First-principles data

r2SCAN+rVV10 predicts that Ge-doped wurtzite ZnO with Ge on 2.08% of cation sites and charge-compensating vacancies on 2.08% of cation sites (unstressed single-domain crystal, disorder represented by a single Zn₄₆GeO₄₈ quasirandom cell) has a clamped-ion piezoelectric constant e33 of -0.66 C/m², an internal-strain part of the piezoelectric constant e33 of 1.98 C/m² and a clamped-ion elastic constant C33 of 310 GPa.
r2SCAN+rVV10 predicts that beryllium-doped HfO₂ in the polar Pca2_1 phase, Be on 3.12% of cation sites with compensating V_O on 1.56% of O sites (ε_biax = -2%, (111) film, one Hf₃₁BeO₆₃ SQS, monodomain, axes: 1 long, 3 along P (P = 0 in fluorite)) has a clamped-ion piezoelectric constant e33 of 0.60 C/m², an internal-strain part of the piezoelectric constant e33 of -2.52 C/m² and a clamped-ion elastic constant C33 of 471 GPa.
r2SCAN+rVV10 gives polar orthorhombic (Pca21) ZrO2 with Eu on 12.5% of the cation sites and compensating vacancies on 3.12% of the O sites (stress-free, one quasi-random Zr28Eu4O62 cell, single domain, axis 1 the long one and 3 along the polarization as counted from fluorite) (remark: a more distorted form of the stress-free polar phase is lower; functionals disagree widely) a clamped-ion piezoelectric constant e33 of 0.54 C/m² and an internal-strain part of the piezoelectric constant e33 of -1.63 C/m².
r2SCAN+rVV10 predicts that polar orthorhombic (Pca21) ZrO2 with Nd on 6.25% of the cation sites and compensating vacancies on 1.56% of the O sites ((001) film at -2% biaxial strain, one quasi-random Zr30Nd2O63 cell, single domain, axis 1 the long one and 3 along the polarization as counted from fluorite) has a clamped-ion piezoelectric constant e33 of 0.64 C/m², an internal-strain part of the piezoelectric constant e33 of -1.91 C/m² and a clamped-ion elastic constant C33 of 427 GPa.